According to HSEsol, Pb2HgO2Cl2 (C2/m) has an ε(0) of 25.
At the hybrid DFT (HSE06) level, ZrMgO$_{3}$ (R3c, rhombohedral) shows an ε(0) of 18.
According to r2SCANh, triclinic Tb3AuO6 (P-1) has an ε(0) of 15.
According to r2SCAN+rVV10, InYSe$_{3}$ (Pnma, orthorhombic) has an ε(0) of 24.
Experiment gives BaO2 (I4/mmm) a static permittivity of 10.7 (298 K, at 2 MHz). According to PBE0, CaC2-type BaO$_{2}$ has an ε(0) of 15.
At the HSE06+D3 level, CdI2-type SiS2 (P-3m1) shows an ε(0) of 10.
In experiments on Ga2SrO4 (P21/c), the static permittivity is 9.2 (ceramic, microwave frequency, sintered at 1275 C). According to r2SCANh, Ga$_{2}$SrO$_{4}$ (P2$_{1}$/c, monoclinic) has an ε(0) of 10.
According to r2SCANh, Ti$_{5}$Cs$_{2}$O$_{11}$ (C2/m, monoclinic) has an ε(0) of 17.
According to r2SCANh, monoclinic Cu2SiS3 (Cc) has an ε(0) of 9.
According to hybrid DFT (HSE06), MoCa$_{2}$O$_{4}$ (Pbam, orthorhombic) has an ε(0) of 15.
At the r2SCANh level, HfSnO4 (Cmmm) shows an ε(0) of 16.
According to HSEsol, sulvanite NbCu$_{3}$Se$_{4}$ (P-43m, cubic) has an ε(0) of 6.